HSE06-D3(BJ)//r²SCAN+rVV10 predicts that the reaction HfBr* + 3 F* → Hf vacancy + HfF3Br(g) at a top Hf atom (originally bonded to 6 F) on amorphous-state HfF<sub>4</sub> (1.39 nm² surface cell) (remark: not checked against measurements; one site of one small amorphous model) has a desorption energy of the etching product of 2.77 eV.

ωB97M-V//r²SCAN+rVV10 predicts that the reaction AlCl3(NH3)* + 3 H* (on O) → Al vacancy holding 3 H + AlCl3(NH3)(g) at a top Al atom (originally bonded to 3 O) on clean α-Al<sub>2</sub>O<sub>3</sub>(0001) (1.37 nm² surface cell) (remark: not checked against measurements; a state may be metastable) has a desorption energy of the etching product of 2.86 eV.

HSE06-D3(BJ)//r²SCAN+rVV10 predicts that the reaction Ga(C2H5)* + 2 F* → Ga vacancy + GaF2(C2H5)(g) at a top Ga atom (originally bonded to 3 F and 2 O) on fluorinated β-Ga<sub>2</sub>O<sub>3</sub>(010), θ(F) = 11.6 nm⁻² (1.37 nm² surface cell) (remark: not checked against measurements; the surface is metastable, as it has a lower form) has a desorption energy of the etching product of 4.17 eV.

ωB97M-V//r²SCAN+rVV10 gives the reaction Hf(OCH3)3* + F* → Hf vacancy + HfF(OCH3)3(g) at a top Hf atom (originally bonded to 6 F) on (100) surface of HfF<sub>4</sub> (1.52 nm² surface cell) (remark: not checked against measurements; a state may be metastable) a desorption energy of the etching product of 4.40 eV.

RPBE//r²SCAN+rVV10 predicts that the reaction In(CF3COO)3* + 3 H* (on O) → In vacancy holding 3 H + In(CF3COO)3(g) at a top In atom (originally bonded to 5 O) on bare bixbyite In2O3(111) (1.78 nm² cell) (remark: not checked against measurements; a state may be metastable) has a desorption energy of the etching product of 1.20 eV.

rev-vdW-DF2//r²SCAN+rVV10 gives the reaction Al(Me2amd)2* + F* → Al vacancy + AlF(Me2amd)2(g) (Me2amd = N,N'-dimethylacetamidinate) at a top Al atom (originally bonded to 5 F) on amorphous-state AlF<sub>3</sub> (1.39 nm² surface cell) (remark: not checked against measurements; one site of one small amorphous model) a desorption energy of the etching product of 3.91 eV.

RPBE//r²SCAN+rVV10 gives the reaction Hf(dmae)* + 3 Cl* → Hf vacancy + HfCl3(dmae)(g) (dmae = 2-dimethylaminoethoxide) at a top Hf atom (originally bonded to 4 O and 3 Cl) on chlorinated monoclinic HfO2(-111), with 9.2 Cl per nm² (1.31 nm² cell) (remark: not checked against measurements; includes the strain of a crowded layer; may include a rearrangement of the surface) a desorption energy of the etching product of -0.15 eV.

r²SCAN+rVV10 gives the reaction Ni(NMe2)* + Cl* → Ni vacancy + NiCl(NMe2)(g) at a top Ni atom (originally bonded to 5 Cl) on (10-14) surface of NiCl<sub>2</sub> (1.44 nm² surface cell) (remark: not checked against measurements) a desorption energy of the etching product of 3.46 eV.